Computed values

Q: What does r2SCAN on r2SCAN+rVV10 geometries give for the reaction Ge-Se + H2S → Ge-SH + H-Se of one molecule with one Ge-Se bond in non-crystalline GeSe2 (one bond chosen as representative, 2.39 Å long, coordination 4 Se at the attacked Ge and 2 Ge at the leaving Se, angle at that Se 80°) (remark: not checked against measurements; a learned potential made the glass)?
A: The relative energy ΔE of the reactant complex (free gas + empty glass = 0) is 0.71 eV.

Task: estimate the r2SCAN on r2SCAN+rVV10 geometries result for the reaction Si-O + H2S → Si-SH + H-O of one molecule with one Si-O bond in amorphous SiOCN with 11% H (modelled as Si40O40N18C10H14) (at one 1.68 Å bond picked for a low product, with the attacked Si bonded to 2 O, 1 N and 1 C, and the leaving O to 2 Si at an angle of 153° to the bond) (remark: not checked against measurements; the glass is a bond-switching model).
Answer: relative energy ΔE of the reactant complex (free gas + empty glass = 0) -0.32 eV

Q: What does rev-vdW-DF2 on r2SCAN+rVV10 geometries give for the reaction Hf-O + H2 → Hf-H + H-O of one molecule with one Hf-O bond in amorphous Hf2Si2O5N2 (at one 1.96 Å bond picked for a low transition state, with the attacked Hf bonded to 4 O and 2 N, and the leaving O to 1 Si and 1 Hf at an angle of 131° to the bond) (remark: not checked against measurements; a learned potential made the glass; the search is unsure in glasses with a metal)?
A: The relative energy ΔE of the reactant complex (free gas + empty glass = 0) is 0.36 eV.

Q: What does PBE0-D3(BJ) on r2SCAN+rVV10 geometries give for the reaction Se-Se + H2O → Se-OH + H-Se of one molecule with one Se-Se bond in amorphous As2Se3 (at one 2.36 Å bond picked as typical, with the attacked Se bonded to 1 Se and 1 As, and the leaving Se to 1 Se and 1 As at an angle of 108° to the bond) (remark: not checked against measurements; a learned potential made the glass)?
A: The relative energy ΔE of the reactant complex (free gas + empty glass = 0) is -0.35 eV.

Q: What does r2SCAN+rVV10 give for the reaction B-N + HCl → B-Cl + H-N of one molecule with one B-N bond in sp²-bonded amorphous phase of BN (one scissile bond of 1.45 Å selected for a low-lying transition state, with 3 N around the target B and 3 B around the leaving N, whose other bonds are at 112° and 115° to it) (remark: not checked against measurements; the glass is a bond-switching model)?
A: The relative energy ΔE of the reactant complex (free gas + empty glass = 0) is -0.49 eV.

Q: What does r2SCAN+rVV10 give for the reaction Mg-O + NH3 → Mg-NH2 + H-O of one molecule with one Mg-O bond in non-crystalline CaMgSi2O6 (at one 2.1 Å bond picked for a low transition state, with the attacked Mg bonded to 5 O, and the leaving O to 1 Si, 2 Mg and 1 Ca at angles of 94°, 96° and 163° to the bond) (remark: not checked against measurements; a learned potential made the glass; other bonds change too; the search is unsure in glasses with a metal)?
A: The relative energy ΔE of the reactant complex (free gas + empty glass = 0) is -0.48 eV.

Q: What does r2SCAN on r2SCAN+rVV10 geometries give for the reaction W-O + H2O → W-OH + H-O of one molecule with one W-O bond in non-crystalline WO3 (single 1.76 Å bond picked for low TS energy, attacked W 5-fold coordinated by O, leaving O 2-fold coordinated by W, bond angle at that O 126°) (remark: not checked against measurements; a learned potential made the glass; other bonds change too; its cells are open ones, with large voids; the search is unsure in glasses with a metal)?
A: The relative energy ΔE of the reactant complex (free gas + empty glass = 0) is -0.63 eV.

Task: estimate the rev-vdW-DF2 on r2SCAN+rVV10 geometries result for the reaction Nb-O + H2S → Nb-SH + H-O of one molecule with one Nb-O bond in non-crystalline Nb2O5 (single 2.01 Å bond picked for low TS energy, attacked Nb 5-fold coordinated by O, leaving O 2-fold coordinated by Nb, bond angle at that O 151°) (remark: not checked against measurements; a learned potential made the glass; other bonds change too; the search is unsure in glasses with a metal).
Answer: relative energy ΔE of the reactant complex (free gas + empty glass = 0) -0.19 eV

Task: estimate the PBE0-D3(BJ) on r2SCAN+rVV10 geometries result for the reaction Si-O + NH3 → Si-NH2 + H-O of one molecule with one Si-O bond in amorphous SiO2 of low density (at one 1.63 Å bond picked as typical, with the attacked Si bonded to 4 O, and the leaving O to 2 Si at an angle of 127° to the bond) (remark: not checked against measurements; the glass is a bond-switching model; other bonds change too).
Answer: relative energy ΔE of the reactant complex (free gas + empty glass = 0) -0.53 eV

Task: estimate the rev-vdW-DF2 on r2SCAN+rVV10 geometries result for the reaction S-S + H2O → S-OH + H-S of one molecule with one S-S bond in non-crystalline GeS2 (representative 2.05 Å S–S bond, attacked S with 1 S + 1 Ge neighbours, leaving S with 1 S + 1 Ge at 101° to the bond) (remark: not checked against measurements; a learned potential made the glass).
Answer: relative energy ΔE of the reactant complex (free gas + empty glass = 0) -0.31 eV

Task: estimate the rev-vdW-DF2 on r2SCAN+rVV10 geometries result for the reaction Si-N + HBr → Si-Br + H-N of one molecule with one Si-N bond in amorphous Si52N56H16 (a model of Si-rich SiN:H at 13 at.% H concentration) (one bond picked for low E_TS, r = 1.78 Å, attacked Si coordination: 3 N + 1 Si, leaving N coordination: 3 Si at 103°/113° to the bond) (remark: not checked against measurements; the glass is a bond-switching model).
Answer: relative energy ΔE of the reactant complex (free gas + empty glass = 0) -0.33 eV

Task: estimate the r2SCAN on r2SCAN+rVV10 geometries result for the reaction Si-C + CH3OH → Si-OCH3 + H-C of one molecule with one Si-C bond in amorphous SiBCN with 8% H (modelled as Si28B24N54C8H10) (at one 1.9 Å bond picked as typical, with the attacked Si bonded to 2 N and 2 C, and the leaving C to 2 B and 2 Si at angles of 95°, 115° and 130° to the bond) (remark: not checked against measurements; the glass is a bond-switching model; other bonds change too; this glass's gap and easiest reactions may be those of defects).
Answer: relative energy ΔE of the reactant complex (free gas + empty glass = 0) 1.11 eV

Q: What does r2SCAN on r2SCAN+rVV10 geometries give for the reaction Si-N + H2 → Si-H + H-N of one molecule with one Si-N bond in amorphous hydrogenated silicon carbonitride (a-SiCN:H) containing 21 at.% hydrogen (Si46N32C26H28 model) (one 1.87 Å Si-N bond singled out for a low TS, attacked Si center bearing 3 N and 1 C, outgoing N attached to 3 Si with its other bonds 108° and 133° from the one that breaks) (remark: not checked against measurements; the glass is a bond-switching model; this glass's gap and easiest reactions may be those of defects)?
A: The relative energy ΔE of the reactant complex (free gas + empty glass = 0) is 1.09 eV.

Q: What does rev-vdW-DF2 on r2SCAN+rVV10 geometries give for the reaction Al-O + HCl → Al-Cl + H-O of one molecule with one Al-O bond in non-crystalline Al2SiO5 (attack at the Al of one AlO4 unit, on a typical 1.75 Å bond whose leaving O is linked to 1 Si and 2 Al at 116° and 150° to it) (remark: not checked against measurements; a learned potential made the glass; the search is unsure in glasses with a metal)?
A: The relative energy ΔE of the reactant complex (free gas + empty glass = 0) is 3.52 eV.

Q: What does r2SCAN+rVV10 give for the reaction Si-CH3 + HBr → Si-Br + CH4 of one molecule with one Si-CH3 bond in organosilica glass (SiCOH) with Si:CH3 = 3:1 (model composition Si30C10O55H30) (single site chosen for a low-energy product: bond length 1.84 Å, Si under attack with 3 O and 1 C neighbors, departing C with 3 H and 1 Si neighbors and angles to the bond of 111°, 111° and 111°) (remark: not checked against measurements; the glass is a bond-switching model)?
A: The relative energy ΔE of the reactant complex (free gas + empty glass = 0) is -0.44 eV.

Q: What does PBE0-D3(BJ) on r2SCAN+rVV10 geometries give for the reaction Sn-O + H2 → Sn-H + H-O of one molecule with one Sn-O bond in non-crystalline ZnSnO3 (at a representative 2 Å Sn–O bond, with the attacked Sn coordinated by 5 O, and the leaving O by 2 Sn and 1 Zn at 126° and 132° to that bond) (remark: not checked against measurements; a learned potential made the glass; the search is unsure in glasses with a metal)?
A: The relative energy ΔE of the reactant complex (free gas + empty glass = 0) is 0.31 eV.

Task: estimate the r2SCAN+rVV10 result for the reaction Si-O + CH3OH → Si-OCH3 + H-O of one molecule with one Si-O bond in Si32C16O48H32 model of organosilicate glass (SiCOH) in which one bridge in four is CH2 (site selected as typical, Si–O distance 1.62 Å, first shell of 3 O and 1 C for the attacked Si and 2 Si for the leaving O, Si–O–Si = 143°) (remark: not checked against measurements; the glass is a bond-switching model).
Answer: relative energy ΔE of the reactant complex (free gas + empty glass = 0) -0.59 eV

Task: estimate the rev-vdW-DF2 on r2SCAN+rVV10 geometries result for the reaction Ta-O + H2S → Ta-SH + H-O of one molecule with one Ta-O bond in non-crystalline Ta2O5 (one bond chosen as representative, 1.9 Å long, coordination 6 O at the attacked Ta and 2 Ta at the leaving O, angle at that O 141°) (remark: not checked against measurements; a learned potential made the glass; other bonds change too; the search is unsure in glasses with a metal).
Answer: relative energy ΔE of the reactant complex (free gas + empty glass = 0) 1.79 eV

Q: What does r2SCAN+rVV10 give for the reaction Al-O + H2 → Al-H + H-O of one molecule with one Al-O bond in non-crystalline HfAl2O5 (attack at the Al of one AlO5 unit, 1.82 Å bond taken as typical, leaving O shared by 3 Al at 98° and 132° to this bond) (remark: not checked against measurements; a learned potential made the glass; other bonds change too; the search is unsure in glasses with a metal)?
A: The relative energy ΔE of the reactant complex (free gas + empty glass = 0) is 1.14 eV.

Task: estimate the rev-vdW-DF2 on r2SCAN+rVV10 geometries result for the reaction Ge-O + CH3OH → Ge-OCH3 + H-O of one molecule with one Ge-O bond in amorphous GeO2 (at one 1.74 Å bond picked as typical, with the attacked Ge bonded to 4 O, and the leaving O to 2 Ge at an angle of 126° to the bond) (remark: not checked against measurements; a learned potential made the glass; other bonds change too).
Answer: relative energy ΔE of the reactant complex (free gas + empty glass = 0) -0.42 eV

Task: estimate the rev-vdW-DF2 on r2SCAN+rVV10 geometries result for the reaction Ge-Ge + HF → Ge-F + H-Ge of one molecule with one Ge-Ge bond in non-crystalline GeSe (scission of a representative 2.55 Å Ge–Ge bond, attacked end attached to 2 Se and 2 Ge, leaving end to 3 Se and 1 Ge at 105°, 115° and 132° relative to the scissile bond) (remark: not checked against measurements; a learned potential made the glass).
Answer: relative energy ΔE of the reactant complex (free gas + empty glass = 0) 0.37 eV

Task: estimate the rev-vdW-DF2 on r2SCAN+rVV10 geometries result for the reaction In-O + H2 → In-H + H-O of one molecule with one In-O bond in non-crystalline In2O3 (for one 2.23 Å bond chosen as representative, with 6 O around the In under attack and 4 In around the leaving O, at 101°, 103° and 114° to the bond) (remark: not checked against measurements; a learned potential made the glass; other bonds change too; the search is unsure in glasses with a metal).
Answer: relative energy ΔE of the reactant complex (free gas + empty glass = 0) 1.26 eV

Task: estimate the rev-vdW-DF2 on r2SCAN+rVV10 geometries result for the reaction Si-OH + HBr → Si-Br + H2O of one molecule with one Si-OH bond in amorphous Si36O75H6 cell representing SiO2 with one OH per six silicon atoms (local geometry of one 1.62 Å bond selected for an energetically low transition state: target Si linked to 4 O, outgoing O to 1 H and 1 Si at 124° relative to the reacting bond) (remark: not checked against measurements; the glass is a bond-switching model).
Answer: relative energy ΔE of the reactant complex (free gas + empty glass = 0) 0.06 eV

Q: What does r2SCAN+rVV10 give for the reaction Si-H + CH3OH → Si-OCH3 + H2 of one molecule with one Si-H bond in hydrogenated amorphous silicon, with 10% H (modelled as H12Si108) (at one 1.49 Å bond picked for a low product, with the attacked Si bonded to 1 H and 3 Si, and the leaving H to 1 Si) (remark: not checked against measurements; a learned potential made the glass; some cells of the glass have a lower form)?
A: The relative energy ΔE of the reactant complex (free gas + empty glass = 0) is -0.19 eV.